First-principles data

| Compound | Case | Functional | Remark | Result |
|---|---|---|---|---|
| γ-InSe (R3m) with Cd on 6.25% of the In sites (1.1×10²¹ cm⁻³) | bulk layered crystal, periodic array of neutral dopants, site beside 3 Se and 1 In (in its layer's lower half, along z), at the undoped r2SCAN+rVV10 lattice, site symmetry 3m | r²SCAN on r²SCAN+rVV10 geometries | the same calculation in HSE06 missed its lab check; another form is close in energy, and other methods may prefer it | relative change in the optical effective mass due to spin-orbit coupling for the undoped host at the same hole density in the rigid-band approximation 1 % |
| AlSb:Te (F-43m, N_Te = 5.4×10²⁰ cm⁻³, 3.12% of Sb sites) | ordered neutral dopants, lattice constants fixed at pristine r2SCAN+rVV10 values | r2SCAN | the same calculation in HSE06 missed its lab check | [m_opt(SOC) − m_opt(no SOC)]/m_opt(no SOC) for the rigid-band pristine host with the same number of electrons 1 % |
| Ia-3 phase of In2O3 with rhenium incorporated at 3.12% of its indium sites (9.5×10²⁰ dopants per cm³) | neutral periodic dopants (6 O neighbours), undoped r2SCAN lattice, -3 site symmetry | r2SCAN | the same calculation in HSE06 missed its lab check | [m_opt(SOC) − m_opt(no SOC)]/m_opt(no SOC) for the rigid-band pristine host with the same number of electrons 0.0 % |
| GaSb:Ca (F-43m, N_Ca = 5.5×10²⁰ cm⁻³, 3.12% of Ga sites) | ordered neutral dopants, undoped-host lattice (r2SCAN+rVV10), site sym. 3m | r2SCAN | the same calculation in HSE06 missed its lab check; another form is close in energy, and other methods may prefer it | relative change in the optical effective mass due to spin-orbit coupling for the undoped host at the same hole density in the rigid-band approximation 27 % |
| BP:Ge (F-43m, N_Ge = 6.7×10²⁰ cm⁻³, 1.56% of B sites) | neutral dopants in a periodic supercell, undoped r2SCAN lattice parameters | r2SCAN | the same calculation in HSE06 missed its lab check | [m_opt(SOC) − m_opt(no SOC)]/m_opt(no SOC) for the rigid-band pristine host with the same number of electrons 0.0 % |
| BAs:Mg (F-43m, [Mg] = 2.3×10²¹ cm⁻³, 6.25% of the B sublattice) | neutral dopants in a periodic supercell, undoped r2SCAN lattice parameters | r2SCAN | the same calculation in HSE06 missed its lab check | relative change in the optical effective mass due to spin-orbit coupling for the undoped host at the same hole density in the rigid-band approximation 6 % |
| cubic ZnS (F-43m) with Al on 3.12% of the Zn sites (8.0×10²⁰ cm⁻³) | periodic array of neutral dopants, at the undoped r2SCAN lattice | r2SCAN | the same calculation in HSE06 missed its lab check | [m_opt(SOC) − m_opt(no SOC)]/m_opt(no SOC) for the rigid-band pristine host with the same number of electrons 0.0 % |
| InSb:Sn (F-43m, N_Sn = 4.5×10²⁰ cm⁻³, 3.12% of In sites) | ordered neutral dopants, lattice constants fixed at pristine r2SCAN+rVV10 values | r2SCAN | the same calculation in HSE06 missed its lab check | [m_opt(SOC) − m_opt(no SOC)]/m_opt(no SOC) for the rigid-band pristine host with the same number of electrons -1 % |
| ZnO (space group P63mc) with 1.39% H occupancy of the O sites (5.9×10²⁰ H atoms per cm³) | neutral dopants in a periodic supercell, undoped r2SCAN lattice parameters | r2SCAN | the same calculation in HSE06 missed its lab check | [m_opt(SOC) − m_opt(no SOC)]/m_opt(no SOC) for the rigid-band pristine host with the same number of electrons 0.0 % |
| ZnTe (F-43m) with P on 1.56% of the Te sites (2.8×10²⁰ cm⁻³) | periodic array of neutral dopants, at the undoped r2SCAN+rVV10 lattice | r2SCAN | the same calculation in HSE06 missed its lab check | relative change in the optical effective mass due to spin-orbit coupling for the undoped host at the same hole density in the rigid-band approximation 6 % |